Simulation summary

| compound | system | theory | remark | result |
|---|---|---|---|---|
| wz-AlN with a cation-site B concentration of 8.33% | stress-free, Al₄₄B₄N₄₈ SQS supercell, one configuration, monodomain | DFT (r2SCAN) | not checked against measurements | piezoelectric constant e33 1.33 C/m²; piezoelectric constant e31 -0.51 C/m²; piezoelectric constant e15 -0.22 C/m²; piezoelectric constant e31,f of a clamped film -0.89 C/m² |
| wurtzite Zn₀.₆₇Mg₀.₃₃O doped with Al (8.33% of cation sites), charge-compensated by cation vacancies (4.17% of cation sites) | stress-free, Zn₂₆Mg₁₆Al₄O₄₈ SQS supercell, one configuration, monodomain | DFT (PBEsol) | not checked against measurements | piezoelectric constant e33 1.66 C/m²; piezoelectric constant e31 -0.61 C/m²; piezoelectric constant e15 -0.44 C/m²; piezoelectric constant e31,f of a clamped film -1.67 C/m² |
| polar orthorhombic (Pca21) Hf0.5Zr0.5O2 with Gd on 6.25% of the cation sites and compensating vacancies on 1.56% of the O sites | (111) film at -1% biaxial strain, one quasi-random Hf15Zr15Gd2O63 cell, single domain, axis 1 the long one and 3 along the polarization as counted from fluorite | DFT (r2SCAN) | not checked against measurements | piezoelectric constant e33 -1.39 C/m²; piezoelectric constant e31 -1.29 C/m²; piezoelectric constant e32 -1.57 C/m²; piezoelectric constant e15 -0.19 C/m²; piezoelectric constant e24 0.68 C/m² |
| zinc- and zirconium-codoped wurtzite GaN, with 16.7% and 16.7% of cation sites occupied, respectively | (0001) monodomain film, in-plane biaxial strain 0%, a single quasi-random Ga₃₂Zn₈Zr₈N₄₈ configuration | DFT (LDA) | not checked against measurements | piezoelectric constant e33 1.96 C/m²; piezoelectric constant e31 -0.57 C/m²; piezoelectric constant e15 -0.31 C/m²; piezoelectric constant e31,f of a clamped film -1.46 C/m² |